Relaxed structures from a DFT study of interstitial O in amorphous In-Ga-Zn oxide (In:Ga:Zn = 3:2:1)

They can include metastable forms and reference structures, such as a clean host or a free molecule. Learned potentials proposed many of the starting structures, and made any amorphous part.

A periodic cell (Ga24In36O103Zn12), relaxed in r2SCAN:
175
Lattice="13.0886 0 0 0 13.0886 0 0 0 13.0886" pbc="T T T"
O 5.812 7.902 0.004
O 2.834 0.661 0.051
O 8.293 9.911 0.056
O 5.179 2.914 0.244
O 3.024 10.809 0.198
Ga 7.595 8.228 0.36
O 10.626 0.393 0.457
O 3.732 5.379 0.483
In 12.584 7.318 0.532
O 3.217 8.139 0.615
O 0.097 1.239 0.848
O 10.765 8.326 0.846
O 11.629 5.339 1.066
In 7.145 11.5 1.122
O 8.027 4.727 1.201
O 0.447 9.19 1.171
O 5.45 10.32 1.166
Ga 1.83 1.53 1.336
Ga 8.355 2.835 1.373
O 10.161 3.07 1.407
Zn 4.664 6.867 1.426
O 5.641 0.098 1.51
In 3.707 12.263 1.512
Zn 11.562 1.838 1.777
In 4.198 3.813 1.838
In 0.666 4.731 1.797
O 10.936 10.885 1.791
O 2.135 3.269 1.905
O 7.81 7.576 2.113
Zn 2.092 8.408 2.168
Zn 10.167 12.556 2.269
O 0.742 6.725 2.42
O 5.474 5.387 2.532
Ga 7.251 5.823 2.521
O 2.653 0.607 2.69
In 9.851 8.151 2.727
O 8.364 11.96 2.677
In 10.534 4.504 2.816
In 12.615 10.176 2.778
Zn 4.99 9.601 2.931
O 7.691 2.248 2.966
O 12.44 3.554 2.974
Zn 6.003 1.278 3.087
O 4.082 7.917 3.132
O 11.315 0.653 3.294
O 3.745 11.109 3.307
O 4.605 2.673 3.644
O 10.207 6.308 3.614
O 0.552 11.757 3.707
O 1.216 9.128 3.75
O 11.299 9.074 3.974
Ga 12.832 0.216 4.143
O 6.318 10.433 4.148
O 7.433 5.317 4.282
Ga 7.732 12.019 4.414
In 0.643 7.133 4.465
O 6.072 13.013 4.503
In 2.963 1.55 4.557
O 0.816 1.687 4.629
Ga 0.095 3.413 4.625
O 9.781 3.596 4.649
O 1.12 4.934 4.706
O 8.775 8.292 4.742
Ga 8.495 2.224 4.777
Ga 3.987 7.197 4.83
In 2.153 10.743 4.756
In 5.744 4.159 4.86
Ga 4.825 11.667 4.856
O 8.857 0.373 4.952
O 3.954 5.306 4.982
In 8.941 6.233 5.348
O 3.241 12.751 5.427
O 6.8 2.479 5.534
In 6.995 9.033 5.513
O 2.388 7.564 5.632
O 5.556 7.481 5.729
In 10.259 9.557 5.688
O 4.039 10.263 5.836
O 8.484 10.88 5.761
O 12.299 0.01 5.943
Ga 2.506 4.726 5.962
O 12.296 3.28 6.221
O 12.763 7.473 6.22
O 2.568 2.874 6.298
In 10.25 0.112 6.482
Zn 6.068 0.991 6.518
Ga 10.515 3.676 6.541
O 10.396 5.511 6.605
O 1.049 10.438 6.561
O 9.45 2.188 6.734
O 11.099 11.024 6.865
O 5.872 4.638 6.994
In 0.109 1.608 7.116
O 7.841 6.871 7.099
O 6.005 12.208 7.06
Ga 6.064 6.466 7.219
Ga 12.87 11.631 7.162
In 1.299 8.466 7.267
Ga 11.477 6.826 7.374
O 10.301 8.293 7.449
Zn 3.058 12.489 7.363
O 2.055 5.56 7.52
Zn 5.021 10.345 7.498
O 6.75 9.454 7.551
O 4.183 1.009 7.808
In 7.802 11.369 7.833
O 1.163 12.934 7.789
O 9.165 12.922 8.244
O 11.586 1.034 8.341
O 6.716 1.729 8.392
Ga 6.343 3.575 8.42
In 2.78 2.362 8.505
Zn 0.571 4.809 8.536
In 8.28 8.21 8.657
In 8.819 1.982 8.762
O 0.699 2.89 8.751
O 10.544 3.644 8.775
O 12.14 5.922 8.801
O 5.335 6.911 8.814
O 2.74 8.411 8.797
O 12.887 8.591 8.783
O 3.882 11.277 8.764
O 3.803 4.142 8.943
In 11.146 9.685 8.974
In 3.288 6.321 9.066
O 9.108 10.166 9.065
O 12.328 11.466 9.071
In 5.387 0.021 9.244
O 7.962 3.969 9.16
O 4.984 3.724 9.713
Ga 9.483 4.869 9.664
O 9.425 6.702 9.735
O 6.818 11.732 9.687
Ga 3.207 9.898 9.848
In 10.703 12.687 9.781
In 0.921 12.521 9.945
O 2.374 0.902 10.042
In 11.816 2.409 9.981
O 1.459 5.725 10.231
In 13.007 7.187 10.286
O 9.834 1.417 10.529
O 7.424 8.651 10.562
O 1.767 10.759 10.603
In 5.785 7.429 10.91
O 12.503 0.551 10.976
O 3.997 6.301 11.05
In 7.979 10.716 11.044
O 4.952 0.943 11.088
O 10.828 9.035 11.065
O 4.38 9.238 11.127
Ga 9.982 7.442 11.371
O 9.861 11.685 11.43
Zn 1.174 4.158 11.498
Ga 3.228 1.462 11.555
O 2.85 3.264 11.569
O 12.4 3.595 11.567
O 9.59 4.541 11.595
O 6.523 5.407 11.601
O 11.575 6.504 11.738
In 4.692 4.376 11.854
O 0.885 8.094 11.915
Zn 9.154 0.577 12.246
Ga 11.272 4.752 12.433
In 2.467 6.697 12.364
O 7.415 12.486 12.413
Ga 8.079 5.217 12.475
In 1.2 10.138 12.53
O 8.673 6.994 12.572
O 12.615 11.372 12.558
Ga 12.283 0.075 12.777
In 6.129 1.112 12.773
O 7.961 2.059 12.892
In 10.714 10.285 12.889
O 0.882 5.512 12.983
Ga 4.362 9.473 12.979

A periodic cell (Ga24In36O103Zn12), relaxed in HSE06:
175
Lattice="13.0886 0 0 0 13.0886 0 0 0 13.0886" pbc="T T T"
O 2.828 0.664 0.041
O 8.273 9.915 0.053
O 5.182 2.921 0.24
O 3.008 10.803 0.208
Ga 7.582 8.237 0.364
O 10.623 0.383 0.455
O 3.731 5.38 0.482
In 12.591 7.325 0.527
O 3.218 8.139 0.625
O 0.098 1.212 0.861
O 10.774 8.323 0.858
O 11.643 5.357 1.061
In 7.129 11.505 1.113
O 8.029 4.731 1.209
O 0.444 9.184 1.176
O 5.444 10.321 1.161
Ga 1.831 1.533 1.328
Ga 8.363 2.843 1.362
O 10.167 3.074 1.413
Zn 4.665 6.867 1.429
O 5.622 0.094 1.49
In 3.694 12.267 1.499
Zn 11.553 1.819 1.775
In 4.208 3.817 1.829
In 0.686 4.743 1.787
O 10.962 10.887 1.771
O 2.143 3.277 1.873
O 7.808 7.574 2.111
Zn 2.08 8.404 2.173
Zn 10.162 12.534 2.265
O 0.751 6.715 2.443
O 5.485 5.387 2.513
Ga 7.259 5.82 2.538
O 2.675 0.616 2.671
In 9.842 8.133 2.722
O 8.347 11.939 2.67
In 10.56 4.518 2.789
In 12.605 10.16 2.788
O 7.683 2.223 2.932
Zn 4.975 9.61 2.928
O 12.459 3.599 2.976
Zn 5.982 1.27 3.077
O 4.088 7.914 3.149
O 11.317 0.633 3.291
O 3.721 11.114 3.3
O 4.603 2.685 3.639
O 10.117 6.284 3.594
O 0.522 11.739 3.743
O 1.206 9.122 3.762
O 11.244 9.094 3.959
Ga 12.832 0.221 4.151
O 6.3 10.431 4.154
O 7.42 5.311 4.301
Ga 7.713 12.007 4.404
In 2.967 1.543 4.543
In 0.71 7.112 4.484
O 6.06 13.003 4.497
O 0.841 1.687 4.55
Ga 0.147 3.404 4.605
O 9.782 3.537 4.573
Ga 8.475 2.193 4.716
O 1.165 4.924 4.718
Ga 4.011 7.202 4.849
O 8.751 8.295 4.763
In 2.141 10.737 4.76
Ga 4.798 11.676 4.832
O 8.843 0.363 4.944
In 5.748 4.148 4.884
O 3.989 5.315 5.011
In 8.902 6.263 5.364
O 3.237 12.763 5.427
O 6.809 2.469 5.513
In 6.984 9.056 5.522
O 2.416 7.585 5.652
In 10.238 9.566 5.686
O 5.575 7.488 5.75
O 4.03 10.291 5.837
O 8.468 10.882 5.757
O 12.297 0.071 5.958
Ga 2.543 4.704 5.972
O 12.311 3.268 6.181
O 12.793 7.452 6.212
O 2.607 2.858 6.28
Ga 10.519 3.662 6.364
In 10.237 0.097 6.455
Zn 6.09 1 6.542
O 10.397 5.488 6.545
O 1.035 10.441 6.561
O 9.499 2.191 6.728
O 11.094 11.069 6.784
O 5.898 4.631 7.013
O 7.848 6.86 7.14
Ga 12.857 11.643 7.149
O 6.031 12.225 7.095
In 0.056 1.621 7.178
Ga 6.068 6.462 7.238
Ga 11.478 6.806 7.332
In 1.292 8.481 7.276
O 10.332 8.293 7.43
Zn 3.056 12.503 7.373
O 2.086 5.541 7.521
O 6.761 9.466 7.55
Zn 5.032 10.375 7.493
O 4.194 1.005 7.841
In 7.816 11.37 7.843
O 1.144 12.935 7.794
O 9.178 12.926 8.222
O 11.582 1.045 8.405
O 6.752 1.741 8.396
Ga 6.359 3.576 8.449
In 2.784 2.359 8.497
Zn 0.574 4.815 8.519
In 8.87 2.016 8.747
O 0.725 2.898 8.734
In 8.279 8.215 8.668
O 12.154 5.943 8.769
O 5.318 6.905 8.82
O 2.721 8.404 8.805
O 12.901 8.605 8.807
O 3.88 11.269 8.769
O 10.55 3.637 8.883
O 3.82 4.118 8.97
In 11.154 9.661 8.996
O 9.127 10.15 9.045
O 12.294 11.461 9.047
In 3.283 6.312 9.069
In 5.419 0.024 9.249
O 7.97 3.972 9.181
O 4.986 3.735 9.721
Ga 9.48 4.871 9.701
O 9.422 6.707 9.748
O 6.841 11.734 9.695
Ga 3.189 9.9 9.846
In 10.682 12.677 9.777
In 0.903 12.522 9.935
O 2.346 0.912 10.041
In 11.786 2.393 10.051
O 1.452 5.721 10.222
In 13.019 7.179 10.277
O 9.814 1.387 10.533
O 7.397 8.663 10.546
O 1.756 10.773 10.605
In 5.768 7.436 10.911
O 12.498 0.528 10.992
O 4.948 0.927 11.089
O 3.984 6.304 11.051
O 10.816 9.032 11.075
O 4.354 9.237 11.134
In 7.977 10.711 11.051
Ga 9.987 7.435 11.378
O 9.856 11.659 11.421
Ga 3.222 1.456 11.542
Zn 1.187 4.168 11.501
O 2.86 3.26 11.58
O 12.41 3.589 11.603
O 9.586 4.573 11.634
O 6.511 5.423 11.621
O 11.588 6.51 11.729
In 4.687 4.382 11.86
O 0.887 8.095 11.914
Zn 9.142 0.57 12.249
Ga 11.283 4.766 12.435
In 2.475 6.712 12.372
O 7.407 12.487 12.419
Ga 8.067 5.244 12.493
In 1.194 10.135 12.528
O 8.664 7.016 12.572
O 12.612 11.354 12.561
Ga 12.281 0.053 12.789
In 6.122 1.118 12.768
O 7.949 2.05 12.901
In 10.718 10.278 12.888
O 0.892 5.536 12.988
Ga 4.351 9.475 12.98
O 5.807 7.911 13.087

A periodic cell (Ga24In36O103Zn12, charge -1, net moment 1 μB), relaxed in r2SCAN:
175
Lattice="13.0886 0 0 0 13.0886 0 0 0 13.0886" pbc="T T T"
O 3.167 10.809 0.002
O 2.801 0.61 0.059
O 5.126 2.913 0.134
Ga 7.673 8.287 0.322
O 10.617 0.422 0.425
O 3.73 5.389 0.508
In 12.605 7.294 0.621
O 3.39 8.198 0.825
O 0.082 1.173 0.91
O 10.859 8.392 0.876
O 11.563 5.17 0.987
In 7.216 11.559 1.02
O 8.021 4.809 1.209
O 5.519 10.41 1.213
O 0.657 9.247 1.274
O 5.638 0.105 1.433
Ga 1.824 1.439 1.381
Ga 8.262 2.913 1.415
In 3.742 12.16 1.474
O 11.171 11.04 1.617
O 10.05 2.945 1.666
Zn 11.549 1.803 1.822
In 4.157 3.746 1.761
In 0.591 4.668 1.784
O 2.084 3.21 1.884
Zn 4.354 6.762 1.91
O 7.871 7.622 2.057
Zn 10.196 12.541 2.245
Zn 2.278 8.824 2.321
O 5.467 5.268 2.52
Ga 7.187 5.925 2.522
O 0.136 6.541 2.553
O 8.426 11.865 2.615
O 2.699 0.491 2.71
In 9.845 8.153 2.729
In 10.566 4.517 2.841
In 12.617 10.201 2.811
O 3.341 10.555 2.92
Zn 5.928 1.267 3.027
O 7.465 2.47 2.988
Zn 5.145 9.776 3.041
O 12.435 3.496 3.052
O 2.857 7.154 3.226
O 11.344 0.589 3.325
O 4.545 2.649 3.586
O 10.138 6.315 3.587
O 5.358 7.973 3.684
O 0.568 11.743 3.806
O 1.139 9.114 3.887
O 11.114 9.29 3.907
Ga 12.814 0.179 4.247
O 7.307 5.501 4.316
Ga 7.747 12.085 4.335
In 0.885 6.989 4.43
O 6.452 10.55 4.378
O 6.053 13.021 4.385
In 3.027 1.46 4.581
O 8.85 0.528 4.677
O 0.856 1.614 4.746
Ga 8.418 2.318 4.726
Ga 0.142 3.36 4.683
O 9.656 3.729 4.708
In 5.743 4.126 4.775
Ga 3.98 7.209 4.814
O 8.708 8.273 4.808
In 2.277 10.818 4.756
O 1.217 4.828 4.858
O 4.049 5.309 4.975
In 8.964 6.15 5.349
In 6.725 8.662 5.294
Ga 5.151 11.703 5.419
O 3.369 12.645 5.438
O 6.772 2.52 5.571
In 10.16 9.551 5.709
O 4.117 10.166 5.767
O 8.808 11.264 5.769
O 2.425 7.417 5.872
Ga 2.699 4.626 5.991
O 12.172 13.055 6.017
O 12.806 7.467 6.135
O 12.26 3.203 6.226
In 10.068 0.023 6.299
O 2.802 2.787 6.273
O 5.172 7.53 6.281
Ga 10.496 3.632 6.597
O 10.452 5.475 6.588
O 1.196 10.514 6.577
Zn 5.988 1.178 6.656
O 9.419 2.137 6.714
O 11.305 10.729 6.923
O 6.08 12.338 6.929
O 5.712 4.487 7.073
O 7.79 6.708 7.074
In 0.136 1.595 7.179
In 1.28 8.538 7.219
Ga 12.909 11.62 7.17
Ga 6.04 6.257 7.319
Ga 11.543 6.789 7.283
O 6.78 9.406 7.345
O 10.307 8.198 7.435
Zn 4.69 9.271 7.418
Zn 3.052 12.471 7.421
In 7.737 11.303 7.745
O 4.192 1.002 7.819
O 2.496 5.084 7.764
O 1.169 12.926 7.769
O 9.174 12.896 8.182
O 11.641 1.109 8.428
O 6.646 1.692 8.525
Zn 0.68 4.818 8.546
In 8.276 8.183 8.52
In 2.988 2.563 8.584
Ga 6.127 3.518 8.624
O 3.061 8.557 8.58
In 8.75 1.948 8.722
O 0.852 2.911 8.715
O 12.286 5.967 8.729
O 4.013 11.26 8.673
O 10.463 3.665 8.751
O 13.034 8.659 8.836
O 5.429 6.832 8.939
In 11.193 9.68 8.876
O 9.125 10.143 8.948
In 3.354 6.418 9.113
O 12.348 11.507 9.085
O 7.832 3.932 9.179
In 5.323 12.999 9.264
O 4.558 3.692 9.58
Ga 9.346 4.84 9.639
O 6.857 11.715 9.622
O 9.397 6.665 9.669
In 10.704 12.716 9.717
Ga 3.322 10.016 9.85
O 2.396 0.917 10.009
In 11.773 2.443 10.001
In 0.906 12.57 9.964
O 1.509 5.8 10.212
In 13.025 7.224 10.315
O 9.794 1.433 10.499
O 7.498 8.642 10.468
O 1.801 10.771 10.53
In 5.859 7.432 10.946
In 8.065 10.697 10.93
O 12.506 0.607 11.021
O 10.859 9.018 10.975
O 4.901 0.878 11.093
O 3.98 6.36 11.105
O 4.403 9.216 11.115
Ga 9.961 7.449 11.26
O 9.914 11.673 11.36
O 12.409 3.69 11.483
Zn 1.175 4.26 11.517
Ga 3.182 1.441 11.567
O 2.763 3.248 11.628
O 9.534 4.534 11.564
O 6.5 5.38 11.575
In 4.623 4.363 11.736
O 11.568 6.543 11.72
O 0.93 8.117 11.983
Zn 9.159 0.647 12.226
Ga 11.224 4.789 12.336
O 7.464 12.543 12.321
O 12.693 11.366 12.426
Ga 8.048 5.242 12.479
In 2.545 6.791 12.523
O 8.698 7.012 12.52
In 1.286 10.167 12.498
In 6.133 1.135 12.711
Ga 12.281 0.044 12.788
In 10.775 10.287 12.801
O 7.946 2.11 12.926
O 0.902 5.597 13.036
O 5.916 8.047 12.996
Ga 4.519 9.453 12.992
O 8.392 9.954 13.071

A periodic cell (Ga24In36O103Zn12, charge -1, net moment 1 μB), relaxed in HSE06:
175
Lattice="13.0886 0 0 0 13.0886 0 0 0 13.0886" pbc="T T T"
O 3.133 10.79 0.034
O 2.799 0.618 0.056
O 5.135 2.916 0.107
Ga 7.675 8.292 0.327
O 10.611 0.403 0.447
O 3.715 5.374 0.507
In 12.633 7.298 0.641
O 3.399 8.181 0.798
O 0.082 1.137 0.944
O 10.874 8.364 0.876
O 11.584 5.211 0.997
In 7.19 11.547 1.014
O 8.004 4.802 1.194
O 5.498 10.409 1.221
O 0.645 9.244 1.308
O 5.607 0.097 1.403
Ga 1.824 1.439 1.379
Ga 8.296 2.914 1.357
In 3.723 12.162 1.463
O 10.083 2.985 1.608
O 11.094 10.987 1.639
In 4.178 3.746 1.734
Zn 11.539 1.787 1.837
In 0.614 4.668 1.777
O 2.094 3.21 1.864
Zn 4.302 6.749 1.923
O 7.888 7.603 2.049
Zn 10.177 12.531 2.249
Zn 2.302 8.868 2.302
O 5.465 5.29 2.514
Ga 7.192 5.911 2.522
O 0.169 6.522 2.569
O 8.385 11.895 2.599
O 2.705 0.493 2.706
In 9.862 8.126 2.716
In 10.597 4.53 2.816
In 12.585 10.212 2.796
O 7.484 2.418 2.902
O 3.321 10.571 2.936
Zn 5.911 1.26 2.991
O 12.459 3.512 3.053
Zn 5.137 9.792 3.057
O 11.348 0.569 3.339
O 2.85 7.224 3.256
O 4.557 2.668 3.554
O 10.104 6.294 3.596
O 5.369 8.008 3.733
O 0.533 11.721 3.839
O 1.105 9.12 3.932
O 11.118 9.254 3.903
Ga 12.811 0.179 4.278
O 7.345 5.445 4.302
Ga 7.737 12.085 4.328
In 0.915 6.953 4.442
O 6.453 10.575 4.389
O 6.048 13.039 4.375
In 3.05 1.472 4.566
Ga 8.376 2.306 4.605
O 9.693 3.627 4.608
O 8.826 0.532 4.673
O 0.88 1.599 4.749
Ga 0.185 3.342 4.672
In 5.728 4.147 4.787
Ga 3.984 7.259 4.842
O 8.687 8.299 4.812
In 2.285 10.856 4.768
O 1.257 4.803 4.873
O 4.077 5.361 4.99
In 6.713 8.707 5.323
In 8.928 6.221 5.362
Ga 5.157 11.737 5.423
O 3.37 12.671 5.442
O 6.782 2.54 5.518
In 10.168 9.548 5.698
O 4.121 10.209 5.765
O 8.844 11.277 5.755
O 2.417 7.47 5.867
Ga 2.748 4.631 6
O 12.141 13.063 6.048
O 12.814 7.415 6.13
O 2.954 2.807 6.234
O 12.262 3.178 6.188
In 10.042 0.062 6.274
O 5.163 7.581 6.319
Ga 10.483 3.606 6.388
Zn 6.05 1.191 6.649
O 10.407 5.433 6.552
O 1.202 10.509 6.569
O 9.457 2.145 6.738
O 11.367 10.641 6.913
O 6.122 12.349 6.913
O 5.75 4.511 7.075
O 7.767 6.744 7.079
In 0.089 1.599 7.235
In 1.253 8.536 7.216
Ga 12.91 11.611 7.173
Ga 6.019 6.288 7.334
Ga 11.528 6.74 7.257
O 6.801 9.439 7.349
O 10.305 8.161 7.408
Zn 4.683 9.352 7.443
Zn 3.049 12.475 7.436
O 2.512 5.173 7.734
In 7.772 11.314 7.736
O 4.22 0.968 7.841
O 1.153 12.92 7.767
O 9.201 12.906 8.159
O 11.678 1.121 8.535
O 6.686 1.714 8.497
Zn 0.711 4.82 8.513
In 8.282 8.196 8.522
In 3.035 2.528 8.569
O 0.971 2.926 8.6
Ga 6.143 3.531 8.621
O 3.022 8.572 8.597
In 8.786 1.998 8.729
O 12.298 5.955 8.7
O 4.03 11.23 8.669
O 10.445 3.638 8.888
O 13.038 8.642 8.851
In 11.205 9.65 8.861
O 9.152 10.139 8.93
O 5.408 6.83 8.957
In 3.334 6.463 9.118
O 12.328 11.503 9.083
O 7.821 3.948 9.221
In 5.357 12.992 9.26
O 4.572 3.656 9.571
O 6.896 11.732 9.605
Ga 9.336 4.845 9.684
O 9.384 6.67 9.68
In 10.679 12.683 9.708
Ga 3.29 10.024 9.863
O 2.375 0.912 10.011
In 0.875 12.589 9.959
In 11.661 2.41 10.134
O 1.5 5.791 10.206
In 13.029 7.197 10.309
O 7.467 8.665 10.435
O 9.755 1.372 10.513
O 1.789 10.808 10.552
In 5.844 7.446 10.944
In 8.058 10.684 10.924
O 10.84 9.023 10.976
O 12.497 0.578 11.07
O 4.897 0.851 11.084
O 3.963 6.36 11.102
O 4.377 9.227 11.119
Ga 9.973 7.445 11.261
O 9.897 11.658 11.362
O 12.406 3.67 11.541
Zn 1.179 4.256 11.518
Ga 3.18 1.433 11.556
O 2.771 3.241 11.619
O 9.527 4.557 11.612
O 6.478 5.405 11.588
In 4.614 4.366 11.72
O 11.575 6.539 11.704
O 0.921 8.112 11.992
Zn 9.142 0.578 12.238
O 7.428 12.508 12.319
Ga 11.229 4.806 12.357
Ga 8.029 5.275 12.481
In 2.549 6.792 12.526
O 8.692 7.033 12.507
In 1.268 10.154 12.504
O 12.669 11.328 12.498
In 6.122 1.126 12.698
Ga 12.276 0.013 12.824
In 10.753 10.265 12.806
O 7.941 2.062 12.911
O 0.91 5.606 13.042
O 5.933 8.081 12.967
Ga 4.506 9.446 12.995
O 8.387 9.954 13.075

A periodic cell (Ga24In36O103Zn12, charge -1, net moment 1 μB), relaxed in HSE06:
175
Lattice="13.0886 0 0 0 13.0886 0 0 0 13.0886" pbc="T T T"
O 2.786 0.604 0.05
O 0.936 5.64 0.005
O 5.136 2.903 0.112
O 2.99 10.668 0.223
Ga 7.656 8.291 0.339
O 10.608 0.383 0.462
O 3.812 5.387 0.498
In 12.59 7.305 0.652
O 10.781 8.335 0.842
O 0.081 1.162 0.926
O 3.428 8.142 0.944
O 11.588 5.23 1.003
In 7.19 11.559 1.012
O 0.486 9.223 1.145
O 8.045 4.793 1.194
O 5.487 10.428 1.184
O 5.612 0.11 1.393
Ga 1.817 1.479 1.363
Ga 8.322 2.9 1.352
In 3.715 12.219 1.457
O 10.107 2.981 1.597
In 4.193 3.756 1.745
O 11.11 10.941 1.694
O 2.108 3.245 1.845
Zn 11.557 1.79 1.857
In 0.666 4.735 1.857
Zn 4.458 6.759 1.949
O 7.845 7.61 2.068
Zn 2.283 9.28 2.057
Zn 10.211 12.509 2.263
O 5.542 5.225 2.546
Ga 7.271 5.87 2.554
O 0.08 6.561 2.608
O 8.399 11.891 2.591
O 2.683 0.547 2.697
In 9.837 8.131 2.707
In 10.613 4.532 2.808
In 12.619 10.133 2.841
O 7.495 2.417 2.894
Zn 5.912 1.271 2.99
O 12.473 3.517 3.045
Zn 5.138 9.834 3.034
O 3.402 10.73 2.976
O 2.863 6.552 3.258
O 11.361 0.572 3.352
O 9.976 6.27 3.543
O 4.552 2.661 3.566
O 5.2 8.009 3.652
O 1.237 9.115 3.748
O 11.133 9.168 3.931
O 0.529 11.697 3.869
Ga 12.823 0.159 4.289
Ga 7.747 12.078 4.319
O 6.054 13.014 4.338
O 7.33 5.471 4.361
In 0.879 7.086 4.419
O 6.468 10.553 4.353
In 3.041 1.455 4.578
Ga 8.376 2.303 4.6
O 9.697 3.617 4.595
O 8.825 0.529 4.673
Ga 0.167 3.346 4.68
O 0.872 1.599 4.785
In 5.723 4.141 4.778
O 8.662 8.305 4.835
In 2.264 10.741 4.775
O 1.212 4.823 4.872
Ga 4.001 7.237 4.879
O 4.05 5.348 4.995
In 6.693 8.729 5.318
In 8.927 6.241 5.392
Ga 5.136 11.748 5.392
O 3.362 12.647 5.437
O 6.774 2.525 5.505
O 2.438 7.647 5.744
In 10.174 9.54 5.709
O 4.161 10.192 5.763
O 8.858 11.272 5.75
Ga 2.693 4.617 5.984
O 12.136 13.046 6.06
O 2.969 2.812 6.248
O 12.24 3.167 6.187
O 12.861 7.424 6.177
In 10.042 0.077 6.273
O 5.226 7.552 6.285
Ga 10.471 3.612 6.373
O 10.449 5.444 6.512
Zn 6.06 1.179 6.648
O 1.25 10.52 6.636
O 9.439 2.156 6.739
O 11.4 10.603 6.921
O 6.138 12.337 6.879
O 5.745 4.51 7.066
O 7.806 6.706 7.15
In 0.085 1.595 7.219
Ga 12.919 11.603 7.185
Ga 6.05 6.277 7.35
Ga 11.547 6.744 7.27
In 1.285 8.534 7.255
O 10.311 8.152 7.414
O 6.806 9.435 7.354
Zn 3.034 12.415 7.413
Zn 4.718 9.426 7.479
O 2.434 5.338 7.642
In 7.782 11.312 7.728
O 4.216 0.916 7.832
O 1.156 12.929 7.778
O 9.201 12.911 8.154
O 11.682 1.136 8.54
O 6.671 1.721 8.496
O 1.002 2.93 8.545
Zn 0.711 4.814 8.494
In 8.293 8.198 8.547
In 3.04 2.473 8.556
Ga 6.125 3.538 8.62
O 3.032 8.553 8.615
In 8.773 2.012 8.731
O 12.285 5.938 8.716
O 4.05 11.183 8.659
O 10.417 3.652 8.887
O 13.047 8.632 8.878
In 11.216 9.642 8.88
O 9.159 10.139 8.933
O 5.403 6.816 8.961
In 3.337 6.424 9.137
O 12.323 11.511 9.094
O 7.799 3.958 9.234
In 5.356 12.981 9.258
O 4.533 3.673 9.546
O 6.9 11.733 9.593
Ga 9.319 4.864 9.692
O 9.396 6.688 9.717
In 10.673 12.692 9.709
Ga 3.279 10.007 9.871
In 0.859 12.636 9.949
O 2.378 0.935 10.023
In 11.639 2.434 10.134
O 1.508 5.713 10.188
In 13.07 7.154 10.306
O 7.428 8.686 10.431
O 9.745 1.38 10.51
O 1.821 10.878 10.547
In 8.053 10.689 10.93
In 5.84 7.439 10.954
O 10.83 9.046 11.001
O 12.492 0.621 11.066
O 4.898 0.845 11.082
O 3.959 6.374 11.118
O 4.343 9.249 11.173
Ga 9.995 7.457 11.304
O 9.88 11.674 11.37
O 12.409 3.688 11.538
Ga 3.192 1.445 11.565
Zn 1.187 4.265 11.56
O 9.537 4.568 11.617
O 6.483 5.396 11.583
O 2.778 3.244 11.669
In 4.615 4.375 11.741
O 11.605 6.555 11.728
O 1.047 8.102 11.882
Zn 9.148 0.562 12.238
O 7.419 12.51 12.31
Ga 11.235 4.81 12.371
In 1.18 10.145 12.407
O 12.62 11.364 12.447
Ga 8.032 5.275 12.485
O 8.664 7.039 12.501
In 2.589 6.809 12.599
In 6.136 1.135 12.689
Ga 12.269 0.042 12.813
In 10.744 10.279 12.841
O 7.958 2.061 12.903
O 5.91 8.055 12.987
Ga 4.481 9.418 13.037
O 8.361 9.957 13.079
